Simulation summary

gas-phase dissociative electron attachment e⁻ + SiH2Et2 → SiHEt2⁻ + H by r2SCAN-D4//ωB97X-D3(BJ) (remark: not checked against measurements) → thermochemical threshold energy at 0 K 2.88 eV
vacuum-separated HfO2 (100) slab containing 6 cation planes and constructed from the antipolar orthorhombic structure (space group Pbca), indexed on a 10.0 × 5.2 × 5.0 Å cell, with 2 × (O added as a peroxide) on each face per 26 Å² cell by one-shot HSE06 on r2SCAN+rVV10 orbitals and geometries (remark: not checked against measurements; the k-mesh can miss a band edge) → ionisation energy (face with the higher vacuum level) 8.82 eV, ionisation energy (face with the lower vacuum level) 7.49 eV, electron affinity (face with the higher vacuum level) 4.42 eV, electron affinity (face with the lower vacuum level) 3.09 eV, theoretical band gap (counting any surface states) 4.40 eV
(10-10) 180° domain wall in wurtzite Ga0.750In0.250N, the zigzag inversion boundary IDB*, one random arrangement of 216 sites by HSE06 on r2SCAN+rVV10 geometries (remark: not checked against measurements) → wall energy 260 mJ/m², mean barrier for the wall to move one step, held flat 517 mJ/m²
gaseous ReF2, name: rhenium difluoride by CCSD(T)//ωB97X-D3(BJ) (remark: not checked against measurements) → vertical ionization energy 9.91 eV, adiabatic ionization energy 9.26 eV, vertical electron affinity 1.89 eV, adiabatic electron affinity 1.92 eV, anion vertical detachment energy 2.00 eV
gaseous Cr(CO)6⁺, doublet, cation of: hexacarbonylchromium by ωB97X-D3(BJ) → Cr-C distance (center to ligand) 1.995 Å, smallest C-Cr-C angle 87 degrees, largest C-Cr-C angle 180 degrees
isolated neutral As–Te atom pair, lowest electronic state found, head-on collision, by centre-of-mass energy by scalar-relativistic LDA (remark: not checked against measurements) → distance of closest approach (at 1 eV) 1.828 Å, distance of closest approach (at 3 eV) 1.766 Å, distance of closest approach (at 10 eV) 1.628 Å, distance of closest approach (at 30 eV) 1.424 Å, distance of closest approach (at 100 eV) 1.148 Å, distance of closest approach (at 300 eV) 0.905 Å
amorphous In-Ga-Zn oxide (In:Ga:Zn = 2:1:1), O atom (neighbours Ga at 1.80 Å (which has 3 O), Ga at 2.01 Å (5 O), In at 2.11 Å (6 O); 2.75 Å from the defect) at an O vacancy (charge +1; the missing O was bonded to 2 In and 1 Ga; nearest metals Ga at 1.8 Å, In at 2.1 Å, In at 2.4 Å, In at 2.8 Å and Ga at 3.4 Å) by LAK on r2SCAN geometries (remark: a learned potential made the glass; this form is never the stable one in HSE06) → net s spin on the atom (in its PAW sphere) 0.004 electrons, net p spin on the atom (in its PAW sphere) 0.068 electrons
one Mo atom on free-standing monolayer GaS with one S vacancy in the upper face by r2SCAN+rVV10 (remark: this method missed its lab check) → binding energy (at its deepest site, against the free atom, positive if bound) 4.63 eV, energy relative to the free atom (at the transition state for passing through) -0.39 eV, energy relative to bulk Mo (at its deepest site) 1.36 eV, energy relative to bulk Mo (at the transition state for passing through) 5.60 eV, energy relative to an adatom on the pristine sheet (at its deepest site) -4.05 eV, energy relative to an adatom on the pristine sheet (at the transition state for passing through) 0.18 eV